## a-SiO2 slab with 4.1 surface OH per nm², reaction [C2H2N3]* + Ru(EtCp)2 → EtCp* + [C2H2N3]Ru(EtCp) (Ru(EtCp)2 = bis(ethylcyclopentadienyl)ruthenium) at a full inhibitor layer of 1,2,4-triazole (bound by triazole + OH* → C2H2N3* + H2O; 3.4 per nm²), 1.45 nm² surface unit cell, gas-phase pressure of 10 Pa
transition-state theory on HSE06-D3(BJ)//r²SCAN+rVV10 results
remark: not checked against measurements; a higher saddle may lie on the way; from a constrained structure, not a true saddle; one patch of a glass that a learned potential made; the slab has a lower form; with estimated vibrations
Arrhenius activation energy of the reaction from the adsorbed state (250 °C): 3.41 eV
log10 of the rate constant of the reaction from the adsorbed state in s⁻¹ (250 °C): -21.8
log10 of the reaction probability per collision (250 °C): -33.2

## amorphous Si3N4 with 4.3 NH2 and 4.3 NH per nm², carrying the product of Ru(tmm)(CO)3 → Ru(tmm)(CO)2* + CO, reaction Ru(tmm)(CO)2* + H2 → Ru(tmm)(CO)2(H2) (which leaves the surface), 1.16 nm² surface unit cell, gas-phase pressure of 10 Pa
transition-state theory on optB88-vdW//r²SCAN+rVV10 results
remark: not checked against measurements; a higher saddle may lie on the way; its edge-sharing tetrahedra may be unusually reactive; one patch of a glass that a learned potential made; the slab has a lower form
Arrhenius activation energy of the reaction from the adsorbed state (250 °C): 0.92 eV
log10 of the rate constant of the reaction from the adsorbed state in s⁻¹ (250 °C): 3.9
log10 of the reverse rate constant in s⁻¹ (250 °C): 7.9
log10 of the reaction probability per collision (250 °C): -8.9

## clean ruthenium (0001) surface, reaction TiCl4 → TiCl3* + Cl* at a full inhibitor layer of (dimethylamino)trimethylsilane (bound by SiMe3(NMe2) → SiC5H14N* + ½ H2; 1.9 per nm²), less one molecule per cell,, 1.57 nm² surface unit cell, gas-phase pressure of 10 Pa
transition-state theory on r²SCAN+rVV10 results
remark: not checked against measurements; an unconfirmed saddle; with estimated vibrations
Arrhenius activation energy of the reaction from the adsorbed state (250 °C): 0.59 eV
log10 of the prefactor of the reaction from the adsorbed state in s⁻¹ (250 °C): 13.1
log10 of the rate constant of the reaction from the adsorbed state in s⁻¹ (250 °C): 7.4
log10 of the reverse rate constant in s⁻¹ (250 °C): 11.1
log10 of the forward rate per site in s⁻¹, ignoring the reverse reaction (250 °C): 4.2